* RuAl(110) with 4.0 fluorine atoms per square nanometre on the terrace, etch step *AlF + *F → AlF2(g) (the Al is an adatom, and takes F from the terrace), periodic surface cell, 1.00 nm² in area: RPBE//r2SCAN+rVV10 (remark: not checked against measurements; a higher saddle may lie on the way; its electronic state is in doubt; r2SCAN+rVV10's magnetism here may be an artefact; the open-shell product is less sure) overall barrier including desorption (largest rise from any state to a later one) 2.60 eV